DFT results

formula; case; theory; product-state bond length of the newly formed S–In bond [Å]; product-state bond length of the newly formed H–P bond [Å]
(111)A-oriented InP with a clean 2×2 surface; "reaction H2S(g) → SH* + H* (dissociative adsorption; SH goes to the In atom and H to the P atom) at two bonded surface atoms (bare In and bare P), lateral cell area of 1.80 nm²"; r²SCAN+rVV10; 2.45; 1.42